{"compound": "Ba4CaCu3O9", "space_group": "Pm-3n", "method": "r²SCAN", "states at the Fermi level per eV per atom of its element (Ba 5d)": 0.021, "states at the Fermi level per eV per atom of its element (Ca 3d)": 0.012, "states at the Fermi level per eV per atom of its element (Cu 3d)": 0.31, "states at the Fermi level per eV per atom of its element (O 2p)": 0.33}